We ran HSE06 on the (11-20) surface of InGaSb2 (P3m1) (8.9 Å film) and found that its CBM depth below vacuum is 3.63 eV.
When the (1 0 0) face of ordered Hf0.5Ti0.5O2 (C2/m) (5.1 Å thick film) is calculated with PBEsol, the CBM depth below vacuum is 3.25 eV.
We ran PBEsol on the (1 0 0) face of copper silver sulfide (AgCuS) (Cmcm) (7.8 Å thick film) and found that its CBM depth below vacuum is 4.08 eV.
We ran r2SCAN+D4 on a sheet of Sb4S3Te3 (Cm) (3 layers) (remark: doubtful) and found that its CBM depth below vacuum is 5.64 eV.
When the (0 1 0) face of ScGaAlN3 (Imm2) (8.8 Å thick film) is calculated with optB88-vdW, the CBM depth below vacuum is 2.72 eV.
When the (001) surface of K2MgH2F2 (I4/mmm) (19.9 Å film) is calculated with PBEsol, the CBM depth below vacuum is 0.69 eV.
When the (0 1 0) face of dicalcium lead tetraoxide (Ca2PbO4) (Pbam) (5.0 Å thick film) is calculated with HSE06@PBE, the CBM depth below vacuum is 3.15 eV.
We ran PBE+D3(BJ) on a 2D slab of ordered WS1.5Te0.5 (Pmn21) (thickness of 2 layers) (remark: doubtful) and found that its CBM depth below vacuum is 5.02 eV.
We ran PBE0@PBE on the (110) surface of HfGeTe4 (Cmc21) (11.5 Å film) and found that its CBM depth below vacuum is 3.86 eV.
When the (1 0 0) face of ordered CdS0.6Se0.4 (I-4m2) (4.2 Å thick film) is calculated with PBEsol, the CBM depth below vacuum is 3.86 eV.
We ran PBE+D3(BJ) on the (1 0 1) face of rutile germanium(IV) oxide (9.7 Å thick film) and found that its CBM depth below vacuum is 5.57 eV.
We ran LDA+U on the (1 0 0) face of Bi2NbVO8 (I-4m2) (3.7 Å thick film) and found that its CBM depth below vacuum is 4.07 eV.
When a sheet of GeSiP2 (Cm) (3 layers) is calculated with PBEsol+D3 (remark: doubtful), the CBM depth below vacuum is 4.47 eV.
When the (0 1 0) face of ordered In0.5Ga0.5N (Cm) (5.0 Å thick film) is calculated with RPBE, the CBM depth below vacuum is 4.48 eV.
We ran r2SCAN on the (11-20) face of InGaAsBi (R3m) (8.8 Å thick film) and found that its CBM depth below vacuum is 3.82 eV.
When the (1 0 0) face of ordered In0.6Al0.4As (Imm2) (8.4 Å thick film) is calculated with PBEsol, the CBM depth below vacuum is 4.02 eV.
When the (1 1 0) face of zincblende magnesium selenide (10.5 Å thick film) is calculated with rSCAN, the CBM depth below vacuum is 3.19 eV.
When the (010) surface of ScIn2Cu3O6 (C2/m) (9.8 Å film) is calculated with r2SCAN+D3(BJ)-ATM, the CBM depth below vacuum is 3.49 eV.
We ran TPSS on a 2D slab of ordered PtS0.5Se1.5 (remark: doubtful) and found that its CBM depth below vacuum is 4.50 eV.
We ran LDA on the (1 1 0) face of LiAsSe2 (C2/m) (16.2 Å thick film) and found that its CBM depth below vacuum is 4.99 eV.
We ran PBE+rVV10L on a 2D slab of WSeTe (P-3m1) (thickness of 2 layers) (remark: doubtful) and found that its CBM depth below vacuum is 4.53 eV.
We ran PBE+D3(BJ) on the (11-20) face of Al3PAs2 (P3m1) (8.0 Å thick film) and found that its CBM depth below vacuum is 4.25 eV.
We ran LAK on the (11-20) surface of CdGeO3 (R-3c) (10.6 Å film) (remark: doubtful: the cells may differ in a second way, such as a distortion that only some of them made, so their differences needn't come from the stated change) and found that its CBM depth below vacuum is 4.70 eV.
We ran PBE+D3(BJ) on a 2D slab of Sn2PtS2Se4 (Cm) (thickness of 2 layers) (remark: doubtful) and found that its CBM depth below vacuum is 4.91 eV.
We ran r2SCAN on the (1 0 0) face of K2NiF4-type rubidium tetrachlorocadmate (10.4 Å thick film) and found that its CBM depth below vacuum is 2.58 eV.
When the (11-20) surface of ZnGeN2 (R3m) (9.7 Å film) is calculated with rSCAN, the CBM depth below vacuum is 5.20 eV.
When the (11-20) surface of InAlPAs (P3m1) (8.2 Å film) is calculated with PBE, the CBM depth below vacuum is 3.84 eV.
When the (0 1 0) face of SnGeSi4 (Imm2) (H-terminated 6.1 Å slab) is calculated with LDA, the CBM depth below vacuum is 3.72 eV.
We ran LDA on the (1 0 0) face of ordered In0.2Ga0.4Al0.4P (Imm2) (3.9 Å thick film) and found that its CBM depth below vacuum is 4.02 eV.
We ran rev-vdW-DF2 on a 2D slab of 2H-tungsten(IV) telluride (P63/mmc) (thickness 1 layer) and found that its CBM depth below vacuum is 3.79 eV.
We ran PBEsol on a (11-20) film of CdZnS2 (about 8 Å thick (on the ordered crystal's own axes), with Se for the outermost S) and found that its CBM depth below vacuum is 3.92 eV.
When a 2D slab of Mg3ICl5 (P31m) (thickness of 2 layers) is calculated with rev-vdW-DF2, the CBM depth below vacuum is 2.61 eV.